DFT (PBEsol) gives zinc germanium dinitride [R3̄m] (remark: doubtful) a static dielectric constant of 57.1.
PET-OMAD-S (machine-learned potential) predicts that zinc-blende cadmium monosulfide [F4̄3m] has a bulk modulus of 60 GPa. In the lab, CdS (greenockite, P63mc) shows a bulk modulus of 62.7 GPa (single crystal, 298 K, adiabatic).